Simulation summary

## gallium sesquitelluride(13-3) surface [Cc]
r²SCAN+rVV10 results
specific surface energy: 0.49 J/m^2